At the r²SCAN level, GaY4Si3 [Pmm2, no. 25] shows a volume of 22.3 Å³/atom.